Calculated properties

Within LAK on r²SCAN geometries, an In atom (bonded to 6 O; 3.00 Å from the defect) at an O vacancy holding one H (charge -1; as H on metal; the missing O was bonded to 1 In and 2 Ga; nearest metals Ga at 1.7 Å, Ga at 1.9 Å, In at 1.9 Å, In at 3.2 Å and In at 3.3 Å) in amorphous indium-gallium oxide (2:1 In:Ga) (remark: such values missed their lab check, which had only other elements; a learned potential made the glass; it may ionize in a larger cell; metals trap two of the electrons, and in HSE06 such forms are almost never as stable as charge +1) is found to have a quadrupole coupling C_Q of ¹¹⁵In of 148 MHz. Within LAK on r²SCAN geometries, an In atom (with a share of the trapped electrons; neighbours O at 2.09, 2.12, 2.27 and 2.54 Å; nearest metal Zn at 2.54 Å; 5.04 Å from the defect) at interstitial H (charge -1; as a hydroxyl; nearest metals Zn at 2.3 Å, Zn at 2.4 Å, Zn at 2.5 Å, Zn at 2.6 Å and In at 2.8 Å) in amorphous multicomponent oxide with In, Ga and Zn cations in a mole ratio of 2:1:3 (remark: such values missed their lab check, which had only other elements; a learned potential made the glass; metals trap two of the electrons, and in HSE06 such forms are almost never as stable as charge +1; includes a lasting rearrangement of the glass) is found to have a quadrupole coupling C_Q of ¹¹⁵In of -479 MHz and a field-gradient asymmetry η of 0.25.